[DFT-r2SCAN] Zn2ScNbO6 (R3): computed band gap = 3.7 eV
[DFT-r2SCAN] Eu4Pd7Ge6 (Im-3m): maximum atomic magnetic moment μ_max = 6.72 μB, saturation magnetization = 0.00 T, unsigned degree of spin polarisation at EF = 0.0 %, FM stabilisation energy against the most favourable competing order = -4 meV per magnetic atom
[DFT-PBEsol] BBaO4Sm (No. 187): formation enthalpy = -3.1 eV atom⁻¹
[DFT-r2SCAN] Ga7Ge2H2Sb9 (No. 38): mean atomic volume = 28 Å3/atom